DFT results

According to DD-RSH-CAM, ZnSnSSe (P3m1) has a theoretical energy gap of 1.54 eV.

According to DFT-PBEsol, Sc2TeS (P4/mmm) has a theoretical energy gap of 0.00 eV.

At the DFT-HSE06 level, Pt2Zr2Te3Se5 (Pm) (+0.8% uniaxial strain parallel to [010]) shows a theoretical energy gap of 0.00 eV.

According to PBEsol+DMFT, Y2Mn3FeSi4 (P-4m2) (+4.5% shear strain between [001] and [110]) has a theoretical energy gap of 0.00 eV.